DFT results

Within r2SCAN+rVV10, ordered GeSe₀.₅S₀.₅ [Pmn2₁] is found to have a ΔHf of -0.2 eV atom⁻¹.
LiBiO₃ [Pnna] was studied in r2SCAN+U, where its ΔHf equals -1.4 eV atom⁻¹.
Li₃Ba₃Sm₂ScO₉ [Pnma] was studied in r2SCAN+rVV10, where its ΔHf equals -3.0 eV atom⁻¹.
Hf₄Ta₅Si₆N₁₈ [C2/m] was studied in DFT (r2SCAN), where its ΔHf equals -1.3 eV atom⁻¹.
Within DFT (r2SCAN), Cu21Mn3Si3O12(PO4)5 [P1] is found to have a ΔHf of -1.4 eV atom⁻¹.
Mn3Fe8Si5 [Pm-3m] was studied in DFT (r2SCAN), where its ΔHf equals -0.2 eV atom⁻¹.
ZnBeSe₂ [Pmn2₁] was studied in DFT (r2SCAN), where its ΔHf equals -0.9 eV atom⁻¹.
Within r2SCAN+rVV10, 1T-GeTe₂ [P3̄m1] is found to have a ΔHf of 0.1 eV atom⁻¹.
PdPt₂Ag₁₂Au₂₁ [Pmmm] was studied in DFT (r2SCAN), where its ΔHf equals -0.1 eV atom⁻¹.
LiFeIr₂ [Fm3̄m] was studied in DFT (r2SCAN), where its ΔHf equals -0.2 eV atom⁻¹.
Within r2SCAN+rVV10, NiRhBi4 [P21/c] is found to have a ΔHf of -0.1 eV atom⁻¹.
MgIn₂N₂ [P6₃/mmc] was studied in DFT (r2SCAN), where its ΔHf equals -0.4 eV atom⁻¹.
Within DFT (r2SCAN), H-type La₂Si₂O₇ is found to have a ΔHf of -3.5 eV atom⁻¹.
CsAlS2 [C2/c] was studied in DFT (r2SCAN), where its ΔHf equals -1.6 eV atom⁻¹.
Within DFT (PBEsol), MgZn₂N₂ [P3̄m1] is found to have a ΔHf of -0.3 eV atom⁻¹.
LiBi₄S₇ [P3̄m1] was studied in r2SCAN+rVV10, where its ΔHf equals -0.5 eV atom⁻¹.
Within r2SCAN+rVV10, SrLaMnAlO6 [P4/nmm] is found to have a ΔHf of -3.2 eV atom⁻¹.
Ti₇Nb₂N₉ [R3̄m] was studied in DFT (r2SCAN), where its ΔHf equals -1.8 eV atom⁻¹.
GaAlO3 [C2/m] was studied in DFT (r2SCAN), where its ΔHf equals -2.7 eV atom⁻¹.
Within DFT (r2SCAN), Co₅ZnGeSi [Pmmn] is found to have a ΔHf of -0.1 eV atom⁻¹.
Li2YBiTe [R-3m] was studied in r2SCAN+D4, where its ΔHf equals -1.0 eV atom⁻¹.
Within PBE0, LiTl11Pa4F32 [Pm] is found to have a ΔHf of -3.0 eV atom⁻¹.
VW₃Hg [P4/nmm] was studied in DFT (r2SCAN), where its ΔHf equals 0.1 eV atom⁻¹.
Gd5Ru2O12 [C2/m] was studied in DFT (r2SCAN), where its ΔHf equals -2.9 eV atom⁻¹.
Within DFT (r2SCAN), TiB₃O₆ [Pnma] is found to have a ΔHf of -2.7 eV atom⁻¹.
WReSi₄ [P4/mmm] was studied in DFT (r2SCAN), where its ΔHf equals -0.2 eV atom⁻¹.
Within DFT (r2SCAN), Pt3CuSn6 [P-3m1] (no spin) is found to have a ΔHf of -0.2 eV atom⁻¹.
Within DFT (r2SCAN), Ta [P4₁32] is found to have a ΔHf of 0.1 eV atom⁻¹.
BaSrRhTaO₆ [F4̄3m] was studied in DFT (r2SCAN), where its ΔHf equals -2.7 eV atom⁻¹.
Within DFT (r2SCAN), LiAgZn₁₄ [Amm2] is found to have a ΔHf of 0.0 eV atom⁻¹.
NiTiO₃ [Imm2] was studied in DFT (r2SCAN), where its ΔHf equals -2.4 eV atom⁻¹. Experimentally, NiTiO3 (trigonal) has a formation enthalpy of -1202.1 kJ/mol, or -2.4918 eV/atom (298 K).
Within r2SCAN+rVV10, Ga₂AlP₃HCl [C2/m] is found to have a ΔHf of -0.7 eV atom⁻¹.